Cd2Ga3AlIn2 in C2/m by hybrid DFT (HSE06) => volume 21.5 Å3/atom
C18H4Cl4P4S4 in P-1 by rVV10 => volume 15.1 Å3/atom
rhombohedral Si6H12N3OP in R3m by rVV10 => volume 12.3 Å3/atom
Sr2Au10AlGa in P-4m2 by DFT (PBEsol) => volume 19.2 Å3/atom
2H-NbS2 in P63/mmc, +2.25% biaxial strain parallel to (0001) by GFN1-xTB (tight binding) (remark: doubtful: it relaxed to a cell whose proportions differ from the given one's by over 8%) => volume 16.2 Å3/atom
orthorhombic TaNiGa in Cmcm, -3% biaxial strain parallel to (010) by DFT (PBEsol) => volume 13.7 Å3/atom
monoclinic ordered In0.5Al0.5Te in Cm by PET-OMAD-S (machine-learned potential) => volume 29.5 Å3/atom
monoclinic Sr2Ru2CP2 in C2/m by DFT (r2SCAN) => volume 19.0 Å3/atom
tetragonal ordered Mg0.5Cd0.5Se in P-4m2 by MS0 => volume 27.6 Å3/atom
cubic PdPt3In4 in Im-3m, uniaxial strain ε = +1.5% along [110] by HISS+SOC => volume 17.4 Å3/atom
monoclinic Hf5Zr3Pt2Cu2 in Cm, under 4.5 GPa pressure by DFT (PBEsol) => volume 18.3 Å3/atom
SnIn2Se4 in R-3m, R-3m order with 40% unlike pairs by rev-vdW-DF2 => volume 26.2 Å3/atom